With ωB97M-V/SMD//B3LYP-D4 with no outer waters, we obtain for aqueous [Mn(NH3)5(H2O)]³⁺ (octahedral, quintet) a lowest Mn–N(ammine) Wiberg bond index of 0.22, a WBI_max(Mn-NH3) of 0.38 and a WBI(Mn–OH₂) of 0.14.